DFT results

* TlGaBi<sub>2</sub> (space group P4/mmm), cell parameters taken from TlInBi<sub>2</sub>: SevenNet-0 (machine-learned potential) compression modulus 28 GPa
* Fe<sub>7</sub>Ru (space group Im-3m): SevenNet-l3i5 (machine-learned potential) compression modulus 138 GPa
* Sr2AlNbO6 (space group P4/mmm): PET-OMat-S (machine-learned potential) compression modulus 163 GPa
* wurtzite gallium arsenide (space group P6<sub>3</sub>mc): DFT (PBE) compression modulus 60 GPa [measured: GaAs (phase not stated): bulk modulus = 75.5 GPa (298 K, cubic, from single-crystal elastic constants)]